* tetragonal Cu2WSe4 (copper tungsten selenide) (space group I-42m): r²SCAN density-of-states mass of the electrons 3.627 mₑ, electron mass in the lightest direction 1.527 mₑ, electron mass in the heaviest direction 8.958 mₑ, electrons' distance to the next band at their edge 0.48 eV, density-of-states mass of the holes 2.709 mₑ, hole mass in the lightest direction 0.606 mₑ
* orthorhombic BiTeI (bismuth tellurium iodide) (space group Pnma): r2SCAN+rVV10 density-of-states mass of the electrons 0.91 mₑ, electron mass in the lightest direction 0.21 mₑ, electron mass in the heaviest direction 0.54 mₑ, electrons' distance to the next band at their edge 0.26 eV, density-of-states mass of the holes 1.87 mₑ, hole mass in the lightest direction 0.60 mₑ
* orthorhombic PbBr2 (plumbous bromide) (space group Pnnm): r²SCAN density-of-states mass of the electrons 0.91 mₑ, electron mass in the lightest direction 0.32 mₑ, electron mass in the heaviest direction 0.69 mₑ, electrons' distance to the next band at their edge 0.17 eV, density-of-states mass of the holes 1.68 mₑ, hole mass in the lightest direction 0.87 mₑ
* LiI3 (space group R32): r2SCAN+D4 density-of-states mass of the electrons 2.06 mₑ, electrons' least distance to the next band, among the states near their edge 0.03 eV, electron mass in the lightest direction 0.17 mₑ, electron mass in the heaviest direction 0.56 mₑ, electrons' distance to the next band at their edge 0.08 eV, density-of-states mass of the holes 3.67 mₑ
* trigonal Ag1 Hg1 I6 Sc1 (space group P312): r2SCAN+rVV10 density-of-states mass of the electrons 0.24 mₑ, electron mass in the lightest direction 0.23 mₑ, electron mass in the heaviest direction 0.29 mₑ, electrons' distance to the next band at their edge 1.39 eV, density-of-states mass of the holes 0.97 mₑ, hole mass in the lightest direction 0.58 mₑ
* γ-magnesium orthogermanate: r²SCAN density-of-states mass of the electrons 0.35 mₑ, electron mass in the lightest direction 0.36 mₑ, electron mass in the heaviest direction 0.36 mₑ, electrons' distance to the next band at their edge 1.49 eV, density-of-states mass of the holes 8.12 mₑ, hole mass in the lightest direction 2.53 mₑ
* monoclinic Cl1 Cu1 Se2 (space group P2_1/c): r2SCAN+rVV10 density-of-states mass of the electrons 0.95 mₑ, electron mass in the lightest direction 0.65 mₑ, electron mass in the heaviest direction 1.96 mₑ, electrons' distance to the next band at their edge 0.50 eV, density-of-states mass of the holes 3.29 mₑ, hole mass in the lightest direction 0.99 mₑ
* monoclinic NbOI2 (niobium oxydiiodide) (space group C2): r2SCAN+rVV10 density-of-states mass of the electrons 2.075 mₑ, electron mass in the lightest direction 0.47 mₑ, electron mass in the heaviest direction 11.633 mₑ, electrons' distance to the next band at their edge 0.53 eV, density-of-states mass of the holes 4.987 mₑ, hole mass in the lightest direction 1.158 mₑ
* trigonal Li1 Na1 S2 Zn1 (space group P3m1): r²SCAN density-of-states mass of the electrons 0.25 mₑ, electron mass in the lightest direction 0.21 mₑ, electron mass in the heaviest direction 0.37 mₑ, electrons' distance to the next band at their edge 3.06 eV, density-of-states mass of the holes 3.22 mₑ, hole mass in the lightest direction 1.27 mₑ
* KSn2I5 (space group I4/mcm): r2SCAN+rVV10 density-of-states mass of the electrons 0.85 mₑ, electron mass in the lightest direction 0.21 mₑ, electrons' distance to the next band at their edge 0.64 eV, density-of-states mass of the holes 4.72 mₑ, hole mass in the lightest direction 1.41 mₑ, hole mass in the heaviest direction 2.50 mₑ
* tetragonal SiS2 (silicon(IV) sulfide) (space group P-4m2): r²SCAN density-of-states mass of the electrons 0.95 mₑ, electron mass in the lightest direction 0.31 mₑ, electron mass in the heaviest direction 10.47 mₑ, electrons' distance to the next band at their edge 0.50 eV, density-of-states mass of the holes 5.06 mₑ, hole mass in the lightest direction 0.65 mₑ
* rhombohedral Al2 Mg1 Te4 (space group R-3m): r²SCAN density-of-states mass of the electrons 0.31 mₑ, electron mass in the lightest direction 0.19 mₑ, electron mass in the heaviest direction 0.40 mₑ, electrons' distance to the next band at their edge 0.52 eV, density-of-states mass of the holes 5.70 mₑ, hole mass in the lightest direction 1.15 mₑ